{"formula": "a parallel bilayer of MoSi2N4 sliding from AbBcBbA BcCaCcB to AbBcBbA CaAbAaC stacking", "case": "under a vertical pressure of 1 GPa, sites lettered from the bottom, anions in capitals", "xc": "rev-vdW-DF2", "remark": "not checked against measurements; this method probably binds layers somewhat too strongly", "activation energy for interlayer sliding [meV per unit cell]": 14.98, "sliding energy barrier per unit area [meV/Å^2]": 2.051}
{"formula": "α-In₂Se₃-prototype Al₂Se₃ bilayer (top layer fourfold side down, bottom layer fourfold side up) sliding from AcBbA BcCaB to AcBbA CaAbC", "case": "site letters run upward through the stack, cations lowercase and anions uppercase", "xc": "optB86b-vdW", "remark": "not checked against measurements; sensitive to the choice of valence shells; a change to the β form may be easier than sliding", "activation energy for interlayer sliding [meV per unit cell]": 14.12, "sliding energy barrier per unit area [meV/Å^2]": 1.153}